First-principles data

PBEsol on HSE06 geometries run on diamond cubic Si, Sn(Si)-Si(i) pair, charge +1, spin 1/2, about Cs symmetry, nucleus: Si with 4 Si at 2.35 to 2.36 Å, 4.5 Å from the atom with the most spin, mean of 2 alike (remark: this charge is never the stable one; the isotropic part lacks core polarization) finished: A_iso(²⁹Si) = -63.0 MHz, anisotropic ²⁹Si hyperfine constant b (A∥ = a + 2b) = -1.51 MHz